Calculated properties

[MS-B86bl] Cu4TiGeSe6 (Cm) (remark: doubtful: the gap is so narrow that the bands may be crossed or inverted): calculated band gap = 0.0 eV